## fluorite-type Al$_{2}$Au
r²SCAN+SOC results
remark: doubtful
density of states within about 0.4 eV of the Fermi level: 0.305 states/eV per atom

## AlNi$_{4}$ (space group C2/m, No. 12), Pb$_\text{Al}$, 1 out of 6
HSE06 results
density of states within about 0.4 eV of the Fermi level: 0.692 states/eV per atom

## PbSn$_{2}$Pd$_{9}$ (space group P$\bar{3}$m1, No. 164)
LDA results
density of states within about 0.4 eV of the Fermi level: 0.436 states/eV per atom
energy of mixing from Pd3Sn and Pd3Pb in the Pm-3m structure: 2.082 meV/atom

## L21 SnCo$_{2}$Mn
LDA results
density of states within about 0.4 eV of the Fermi level: 0.510 states/eV per atom
spin polarisation near the Fermi level: 32.26 %
largest spin moment on one atom: 3.390 μB
measured: ordered moment 3.6 μB (L2_1, for Mn)